compound, symmetry, theory, remark, result
L21 SnNi2Mg, -, PBEsol + Boltzmann transport, the same calculation in r2SCAN missed its lab check, "electron mean free path at 295 K, as ρλ over the phonon-limited resistivity 10.0 nm; current-weighted electron mean free path at 295 K 13.7 nm"
fcc rhodium, -, r2SCAN + Boltzmann transport, -, "electron mean free path at 295 K, as ρλ over the phonon-limited resistivity 7.18 nm; current-weighted electron mean free path at 295 K 7.86 nm"
Cu2LiSi, "Fm-3m, no. 225", PBEsol + Boltzmann transport, the same calculation in r2SCAN missed its lab check, "electron mean free path at 295 K, as ρλ over the phonon-limited resistivity 17.6 nm; current-weighted electron mean free path at 295 K 19.3 nm"
Mo3Al8, "C2/m, no. 12", r2SCAN + Boltzmann transport, "this method missed its lab check; it has a gap in HSE06, so may be no metal", "electron mean free path at 295 K, as ρλ over the phonon-limited resistivity (xx, along a) 21.4 nm; electron mean free path at 295 K, as ρλ over the phonon-limited resistivity (yy, along b) 17.9 nm; electron mean free path at 295 K, as ρλ over the phonon-limited resistivity (zz) 24.6 nm; current-weighted electron mean free path at 295 K (xx, along a) 32.8 nm; current-weighted electron mean free path at 295 K (yy, along b) 29.6 nm; current-weighted electron mean free path at 295 K (zz) 36.8 nm"
aluminum, "Fm-3m, no. 225", PBEsol + Boltzmann transport, -, "electron mean free path at 295 K, as ρλ over the phonon-limited resistivity 21.5 nm; current-weighted electron mean free path at 295 K 22.9 nm"
rock-salt tin arsenide, -, RPBE + Boltzmann transport, the same calculation in r2SCAN missed its lab check; the phonons aren't converged, "electron mean free path at 295 K, as ρλ over the phonon-limited resistivity 8.58 nm; current-weighted electron mean free path at 295 K 8.71 nm"
Ti3B4, "Immm, no. 71", PBEsol + Boltzmann transport, the same calculation in r2SCAN missed its lab check, "electron mean free path at 295 K, as ρλ over the phonon-limited resistivity (along a) 10.6 nm; electron mean free path at 295 K, as ρλ over the phonon-limited resistivity (along b) 11.9 nm; electron mean free path at 295 K, as ρλ over the phonon-limited resistivity (along c) 11.5 nm; current-weighted electron mean free path at 295 K (along a) 12.1 nm; current-weighted electron mean free path at 295 K (along b) 12.9 nm; current-weighted electron mean free path at 295 K (along c) 12.4 nm"
L12 Zn3Nb, -, RPBE + Boltzmann transport, the same calculation in r2SCAN missed its lab check, "electron mean free path at 295 K, as ρλ over the phonon-limited resistivity 12.4 nm; current-weighted electron mean free path at 295 K 13.2 nm"
B20 AlPt, -, RPBE + Boltzmann transport, the same calculation in r2SCAN missed its lab check, "electron mean free path at 295 K, as ρλ over the phonon-limited resistivity 13.3 nm; current-weighted electron mean free path at 295 K 15.9 nm"
Cu2SrSi2, "I4/mmm, no. 139", PBEsol + Boltzmann transport, the same calculation in r2SCAN missed its lab check, "electron mean free path at 295 K, as ρλ over the phonon-limited resistivity (along a) 12.5 nm; electron mean free path at 295 K, as ρλ over the phonon-limited resistivity (along c) 13.9 nm; current-weighted electron mean free path at 295 K (along a) 13.0 nm; current-weighted electron mean free path at 295 K (along c) 14.2 nm"
MgNiGe, Pnma, RPBE + Boltzmann transport, the same calculation in r2SCAN missed its lab check, "electron mean free path at 295 K, as ρλ over the phonon-limited resistivity (along a) 6.42 nm; electron mean free path at 295 K, as ρλ over the phonon-limited resistivity (along b) 7.36 nm; electron mean free path at 295 K, as ρλ over the phonon-limited resistivity (along c) 8.13 nm; current-weighted electron mean free path at 295 K (along a) 7.71 nm; current-weighted electron mean free path at 295 K (along b) 8.60 nm; current-weighted electron mean free path at 295 K (along c) 9.87 nm"
eta2-AlCu, -, r2SCAN + Boltzmann transport, this method missed its lab check, "electron mean free path at 295 K, as ρλ over the phonon-limited resistivity (xx, along a) 25.7 nm; electron mean free path at 295 K, as ρλ over the phonon-limited resistivity (yy, along b) 27.6 nm; electron mean free path at 295 K, as ρλ over the phonon-limited resistivity (zz) 24.9 nm; current-weighted electron mean free path at 295 K (xx, along a) 27.6 nm; current-weighted electron mean free path at 295 K (yy, along b) 28.4 nm; current-weighted electron mean free path at 295 K (zz) 26.7 nm"
Cu3Au-type InMg3, -, r2SCAN with spin–orbit coupling + Boltzmann transport, the same calculation in r2SCAN missed its lab check, "electron mean free path at 295 K, as ρλ over the phonon-limited resistivity 15.4 nm; current-weighted electron mean free path at 295 K 16.3 nm"
AuCd-type IrMo, -, PBEsol + Boltzmann transport, the same calculation in r2SCAN missed its lab check, "electron mean free path at 295 K, as ρλ over the phonon-limited resistivity (along a) 6.55 nm; electron mean free path at 295 K, as ρλ over the phonon-limited resistivity (along b) 6.21 nm; electron mean free path at 295 K, as ρλ over the phonon-limited resistivity (along c) 8.05 nm; current-weighted electron mean free path at 295 K (along a) 7.95 nm; current-weighted electron mean free path at 295 K (along b) 7.38 nm; current-weighted electron mean free path at 295 K (along c) 8.72 nm"
B2 CuPd, "Pm-3m, no. 221", r2SCAN with spin–orbit coupling + Boltzmann transport, the same calculation in r2SCAN missed its lab check, "electron mean free path at 295 K, as ρλ over the phonon-limited resistivity 25.6 nm; current-weighted electron mean free path at 295 K 33.7 nm"
Al2CuMg, Cmcm, RPBE + Boltzmann transport, the same calculation in r2SCAN missed its lab check, "electron mean free path at 295 K, as ρλ over the phonon-limited resistivity (along a) 19.1 nm; electron mean free path at 295 K, as ρλ over the phonon-limited resistivity (along b) 17.9 nm; electron mean free path at 295 K, as ρλ over the phonon-limited resistivity (along c) 19.4 nm; current-weighted electron mean free path at 295 K (along a) 21.1 nm; current-weighted electron mean free path at 295 K (along b) 19.7 nm; current-weighted electron mean free path at 295 K (along c) 21.4 nm"